Calculated properties

Q: What does harmonic transition-state theory on r2SCAN+rVV10//rev-vdW-DF2 give for the reaction Ta(HF)N* → TaN* + HF* on N-terminated ε-TaN(10-11) (remark: the same calculation in rev-vdW-DF2 missed its lab check on barriers; a reactant or product has no intact minimum)?
A: The lg(k$_{fwd}$/s⁻¹) at 200 °C is 8.3, the lg(k$_{fwd}$/s⁻¹) at 300 °C is 9.1 and the lg(k$_{fwd}$/s⁻¹) at 400 °C is 9.7.